Simulation summary

Calculations on orthorhombic PbTe2 (space group Pnnm, no. 58) with r2SCAN+rVV10 shifted to the HSE06 gap yield a refractive index extrapolated to infinite wavelength of 3.78, an ε∞ of 14.3, a n at 589 nm of 3.71, a long-wavelength birefringence of 0.996, a birefringence (λ = 589 nm) of 1.024 and a threshold energy for direct absorption of 1 per micrometer of 0.92 eV.
With r2SCAN shifted to the HSE06 gap, we obtain for monoclinic LaSe2F (space group Cm, no. 8) a refractive index extrapolated to infinite wavelength of 2.59, an ε∞ of 6.73, a n at 589 nm of 2.86, a long-wavelength birefringence of 0.480, a birefringence (λ = 589 nm) of 0.864 and a threshold energy for direct absorption of 1 per micrometer of 1.70 eV.
Calculations on ZnB3O4(OH)3 (space group P21/c) with r2SCAN shifted to the HSE06 gap yield a refractive index extrapolated to infinite wavelength of 1.58, an ε∞ of 2.50, a n at 589 nm of 1.59, a long-wavelength birefringence of 0.027, a birefringence (λ = 589 nm) of 0.027 and an Abbe number of 87.
With r2SCAN shifted to the HSE06 gap, we obtain for tetragonal AgPbInF6 (space group P42nm, no. 102) a refractive index extrapolated to infinite wavelength of 1.61, an ε∞ of 2.58, a n at 589 nm of 1.63, a long-wavelength birefringence of 0.031, a birefringence (λ = 589 nm) of 0.033 and an Abbe number of 40.
With r2SCAN shifted to the HSE06 gap, we obtain for LiGaSiF6 (space group P312) a refractive index extrapolated to infinite wavelength of 1.50, an ε∞ of 2.25, a n at 589 nm of 1.52, a long-wavelength birefringence of 0.003, a birefringence (λ = 589 nm) of 0.007 and an Abbe number of 37.
Calculations on monoclinic ordered Rb0.4Na0.6I (space group C2/m, no. 12) with r2SCAN+rVV10 shifted to the HSE06 gap yield a refractive index extrapolated to infinite wavelength of 1.77, an ε∞ of 3.13, a n at 589 nm of 1.81, a long-wavelength birefringence of 0.013, a birefringence (λ = 589 nm) of 0.015 and an Abbe number of 26.
With r2SCAN shifted to the HSE06 gap, we obtain for cubic ordered Ga0.25Al0.75P (space group P-43m, no. 215) a refractive index extrapolated to infinite wavelength of 2.77, an ε∞ of 7.67, a n at 589 nm of 2.98, a threshold energy for direct absorption of 1 per micrometer of 3.29 eV, a theoretical offset of the absorption onset above the band gap of 0.98 eV and a threshold energy for direct absorption of 10 per micrometer of 3.87 eV.
Calculations on Li2InRhO4 (space group P2/m) with r2SCAN shifted to the HSE06 gap yield a refractive index extrapolated to infinite wavelength of 2.12, an ε∞ of 4.49, a n at 589 nm of 2.18, a long-wavelength birefringence of 0.174, a birefringence (λ = 589 nm) of 0.201 and an Abbe number of 24.